Calculated properties

the gas-phase dissociative ionization e⁻ + ZnHI → ZnH + I⁺ + 2 e⁻
functional: r2SCAN-D4//ωB97X-D3(BJ)
remark: not checked against measurements
thermochemical threshold energy at 0 K: 13.78 eV

the gas-phase dissociative ionization e⁻ + MoCl2(PMe3) → MoCl2⁺ + PMe3 + 2 e⁻
functional: B2GP-PLYP-D3(BJ)//ωB97X-D3(BJ)
remark: not checked against measurements
thermochemical threshold energy at 0 K: 10.49 eV

the gas-phase dissociative electron attachment e⁻ + WF5(NHtBu) → WF4(NHtBu)⁻ + F
functional: PBE0-D3(BJ)//ωB97X-D3(BJ)
remark: not checked against measurements
thermochemical threshold energy at 0 K: 2.91 eV

electron-attachment-induced dissociation of gaseous AlCl3(py) into AlCl2(py) and a free Cl⁻ ion, py: pyridine
functional: PBE0-D3(BJ)//ωB97X-D3(BJ)
remark: not checked against measurements
thermochemical threshold energy at 0 K: 1.69 eV

the gas-phase dissociative ionization e⁻ + CoCp(PH3) → Co(PH3)⁺ + Cp + 2 e⁻
functional: ωB97M-V//ωB97X-D3(BJ)
remark: not checked against measurements
thermochemical threshold energy at 0 K: 9.59 eV

the gas-phase dissociative electron attachment e⁻ + InCl2(OtBu) → InCl2⁻ + OtBu
functional: ωB97M-V//ωB97X-D3(BJ)
remark: not checked against measurements
thermochemical threshold energy at 0 K: -0.27 eV

the gas-phase dissociative ionization e⁻ + Rh(MeCp)2 → Rh(MeCp)⁺ + MeCp + 2 e⁻
functional: r2SCAN-D4//ωB97X-D3(BJ)
remark: not checked against measurements
thermochemical threshold energy at 0 K: 10.04 eV

the gas-phase dissociative ionization e⁻ + SiPh → Si⁺ + Ph + 2 e⁻
functional: ωB97M-V//ωB97X-D3(BJ)
remark: not checked against measurements
thermochemical threshold energy at 0 K: 11.48 eV

gas-phase SiH3⁺ formation via e⁻ + Rh(SiH3)(CO)3 → Rh(CO)3 + SiH3⁺ + 2e⁻
functional: PBE0-D3(BJ)//ωB97X-D3(BJ)
remark: not checked against measurements
thermochemical threshold energy at 0 K: 11.00 eV

gas-phase dissociative electron attachment e⁻ + Ta(NtBu)(OH)2 → Ta(NtBu)(OH)⁻ + OH
functional: ωB97M-V//ωB97X-D3(BJ)
remark: not checked against measurements
thermochemical threshold energy at 0 K: 4.51 eV

gas-phase dissociative ionization e⁻ + B(tBu)Cl2 → B(tBu)Cl⁺ + Cl + 2 e⁻
functional: PBE0-D3(BJ)//ωB97X-D3(BJ)
remark: not checked against measurements
thermochemical threshold energy at 0 K: 11.58 eV

DEA reaction of an isolated Ir(SiH3) molecule yielding Ir⁻ and neutral SiH3
functional: CCSD(T)//ωB97X-D3(BJ)
remark: not checked against measurements
thermochemical threshold energy at 0 K: 1.43 eV

the gas-phase ion-pair formation e⁻ + Si(NsBu2) → Si⁻ + NsBu2⁺ (rearranged) + e⁻
functional: r2SCAN-D4//ωB97X-D3(BJ)
remark: not checked against measurements
thermochemical threshold energy at 0 K: 6.77 eV

Cl-loss channel forming WSCl⁻ in DEA to gaseous WSCl2
functional: ωB97M-V//ωB97X-D3(BJ)
remark: not checked against measurements; a ground state's spin is unsure
thermochemical threshold energy at 0 K: 2.30 eV

dissociation of an isolated ScO(OH) molecule into Sc(OH) and O⁻ upon capture of a free electron
functional: B2GP-PLYP-D3(BJ)//ωB97X-D3(BJ)
remark: not checked against measurements
thermochemical threshold energy at 0 K: 5.34 eV

gas-phase ion-pair formation e⁻ + GaMe2(NC4H8) → GaMe2⁻ + NC4H8⁺ (rearranged) + e⁻, ligand: pyrrolidino
functional: PBE0-D3(BJ)//ωB97X-D3(BJ)
remark: not checked against measurements
thermochemical threshold energy at 0 K: 7.62 eV

gas-phase ion-pair formation e⁻ + IrCp(CO)(NCMe) → Ir(CO)(NCMe)⁺ + Cp⁻ + e⁻, NCMe: acetonitrile
functional: ωB97M-V//ωB97X-D3(BJ)
remark: not checked against measurements
thermochemical threshold energy at 0 K: 8.36 eV

gas-phase electron-impact dissociative ionization e + GeHBr2 → GeBr2⁺ + H + 2e
functional: PBE0-D3(BJ)//ωB97X-D3(BJ)
remark: not checked against measurements
thermochemical threshold energy at 0 K: 10.89 eV

dissociative electron capture by gaseous Se(OH)2 to form the Se(OH)⁻ anion and neutral OH
functional: r2SCAN-D4//ωB97X-D3(BJ)
remark: not checked against measurements
thermochemical threshold energy at 0 K: 1.12 eV

the gas-phase dissociative electron attachment e⁻ + SiCl3(OiPr) → SiCl2(OiPr)⁻ + Cl
functional: ωB97M-V//ωB97X-D3(BJ)
remark: not checked against measurements
thermochemical threshold energy at 0 K: 2.20 eV

gas-phase dissociative electron attachment e⁻ + TiCl4(NCMe) → TiCl3(NCMe) + Cl⁻, NCMe: acetonitrile
functional: PBE0-D3(BJ)//ωB97X-D3(BJ)
remark: not checked against measurements
thermochemical threshold energy at 0 K: -0.44 eV

gas-phase reaction e + PtOF → PtO + F⁺ + 2e
functional: PBE0-D3(BJ)//ωB97X-D3(BJ)
remark: not checked against measurements; a ground state's spin is unsure
thermochemical threshold energy at 0 K: 21.33 eV

gas-phase GeH3⁺ formation via e⁻ + Ti(GeH3)Cl3 → TiCl3 + GeH3⁺ + 2e⁻
functional: B2GP-PLYP-D3(BJ)//ωB97X-D3(BJ)
remark: not checked against measurements
thermochemical threshold energy at 0 K: 9.78 eV

gas-phase dissociative ionization e⁻ + SbH2(iPr) → SbH2⁺ + iPr + 2 e⁻
functional: ωB97M-V//ωB97X-D3(BJ)
remark: not checked against measurements
thermochemical threshold energy at 0 K: 10.73 eV

gas-phase dissociative electron attachment e⁻ + Ge(NHMe)(NEtMe) → Ge(NHMe) + NEtMe⁻
functional: B2GP-PLYP-D3(BJ)//ωB97X-D3(BJ)
remark: not checked against measurements
thermochemical threshold energy at 0 K: 2.51 eV

the gas-phase dissociative ionization e⁻ + ZnMe(NEt2) → Zn(NEt2)⁺ + CH3 + 2 e⁻
functional: PBE0-D3(BJ)//ωB97X-D3(BJ)
remark: not checked against measurements
thermochemical threshold energy at 0 K: 10.14 eV

the gas-phase dissociative electron attachment e⁻ + SnCl2(NH3) → SnCl(NH3) + Cl⁻
functional: PBE0-D3(BJ)//ωB97X-D3(BJ)
remark: not checked against measurements
thermochemical threshold energy at 0 K: 0.62 eV

gas-phase ion-pair formation e⁻ + EtCOOH → CH3CH2CO⁺ + OH⁻ + e⁻, parent molecule: propionic acid
functional: PBE0-D3(BJ)//ωB97X-D3(BJ)
remark: not checked against measurements
thermochemical threshold energy at 0 K: 9.87 eV

gas-phase dissociative ionization e⁻ + Me2S2 → CH3SS + CH3⁺ + 2 e⁻, parent molecule: dimethyl disulfide
functional: ωB97M-V//ωB97X-D3(BJ)
remark: not checked against measurements
thermochemical threshold energy at 0 K: 12.24 eV

gas-phase ion-pair formation e⁻ + Ti(OMe)4(OH2) → Ti(OMe)4⁻ + H2O⁺ + e⁻
functional: B2GP-PLYP-D3(BJ)//ωB97X-D3(BJ)
remark: not checked against measurements
thermochemical threshold energy at 0 K: 12.65 eV

the gas-phase dissociative electron attachment e⁻ + SnH3(OiPr) → SnH2(OiPr) + H⁻
functional: ωB97M-V//ωB97X-D3(BJ)
remark: not checked against measurements
thermochemical threshold energy at 0 K: 2.35 eV

the gas-phase dissociative electron attachment e⁻ + SiCl2(OtBu) → SiCl(OtBu)⁻ + Cl
functional: PBE0-D3(BJ)//ωB97X-D3(BJ)
remark: not checked against measurements
thermochemical threshold energy at 0 K: 2.39 eV